First-principles data

We ran PBEsol on a monoclinic HfO₂ supercell with 1 extra F, 3 extra O, 1 extra Si and 1 missing Hf (total charge −1, model 492176) and found that its energy from the start is -2.45 eV.
We ran r²SCAN on CaYGe₃ [Immm] and found that its formation energy is -0.67 eV per atom.
We ran vdW-DF-cx on RhTeBr [P3̄m1] and found that its net magnetic moment is 0.00 μB per atom.
When the (001) surface of NbSe2Br2 [C2/m] is calculated with band alignment in G0W0 (on r2SCAN's bands), the ionisation energy by G0W0 is 6.13 eV and the electron affinity by G0W0 at the most stable face is 4.11 eV.